wurtzite aluminum nitride (P63mc), C–Ge complex (C_N–Ge_Al), charge +1, spin 1/2, about Cs symmetry, nucleus: Al with 4 N at 1.88 to 1.93 Å, 4.81 Å from the atom with the most spin by r2SCAN on HSE06 geometries => quadrupole coupling eQVzz/h of ²⁷Al 4.54 MHz, net spin on the atom (in its Voronoi cell) 0.005 electrons
corundum (alumina), Ca–Y complex (Ca_Al–Y_Al), charge 0, spin 1/2, about C1 symmetry, nucleus: Al with 6 O at 1.81 to 1.98 Å, 1.96 Å from the atom with the most spin by DD-PBE0 on HSE06 geometries (remark: the sign means little, as η is near 1) => quadrupole coupling eQVzz/h of ²⁷Al 3.65 MHz